interstitial H near the interface of amorphous HfO2 on amorphous Al2O3, 1.4 Å into the amorphous Al2O3 from interface 2, bonded to 1 O at charge +1, bonded to 2 Hf at charge -1 by HSE06 hybrid DFT (remark: one site in one model; shallow levels aren't counted; its depth differs with its charge) → equilibrium charge state for E_F = E_VBM of a-HfO2 1 e, stable charge state with the Fermi level at the conduction band minimum of a-HfO2 -1 e
interstitial H near the interface of amorphous HfO2 on amorphous SiO2, 0.5 Å into the amorphous SiO2 from interface 2, bonded to 1 O at charge +1, bonded to 1 Si at charge -1 by TASK (remark: one site in one model; shallow levels aren't counted) → equilibrium charge state for E_F = E_VBM of a-HfO2 1 e, stable charge state with the Fermi level at the conduction band minimum of a-HfO2 -1 e